First-principles data

Formula & System & Functional & Remark & Result \\
\hline
amorphous HfO2 with 6.7 OH per nm² & O atom (in ClOS; bonded to S, and to Hf of the surface) of reacted SOCl2 (split into ClO2S (with O from the slab, on Hf) and Cl (on Hf)), coverage 0.84 per nm² & r2SCAN ΔSCF on r2SCAN+rVV10 geometries & its lab check passed, but had no case like this; one small patch, and a learned potential made the glass; other products may be lower & core-level O 1s binding energy (from the vacuum level of the adsorbate-free surface, calibrated to one measured line) 536.39 eV; core-level O 1s binding-energy shift (relative to the substrate's own line) 2.04 eV; initial-state part of the O 1s shift (relative to the substrate's own line) 1.41 eV; final-state (screening) part of the O 1s shift (relative to the substrate's own line) 0.63 eV \\
hydroxyl-covered α-Al$_2$O$_3$(1$\bar{1}$02) bearing 4.1 bridging and 4.1 terminal OH per nm² & surface O atom (bonded to 4 Al; 3.5 Å below the surface's top heavy atom; O-Al 1.85 to 1.97 Å; one of 5 alike) & PBEsol ΔSCF on r2SCAN+rVV10 geometries & - & core-level O 1s binding energy (from the vacuum level, calibrated to one measured line) 536.15 eV; core-level O 1s binding-energy shift (relative to the substrate's own line) 0.29 eV \\
dehydrated a-SiO$_2$ (strained, exposed Si sites, 1.4 free OH nm⁻²) & surface O atom (bonded to Si, and to Si of the adsorbate; level with the adsorbate-free surface's top heavy atom) beside reacted SiPh(OMe)3 (split into C8H11O2Si (on O) and CH3O (on Si)), areal coverage of 0.69 per square nanometer & r2SCAN ΔSCF on r2SCAN+rVV10 geometries & its lab check passed, but had no case like this; one small patch, and a learned potential made the glass; the surface is metastable, as it has a lower form; other products may be lower & core-level O 1s binding energy (from the vacuum level of the adsorbate-free surface, calibrated to one measured line) 536.98 eV; core-level O 1s binding-energy shift (relative to the substrate's own line) -1.19 eV; initial-state part of the O 1s shift (relative to the substrate's own line) -1.14 eV; final-state (screening) part of the O 1s shift (relative to the substrate's own line) -0.05 eV \\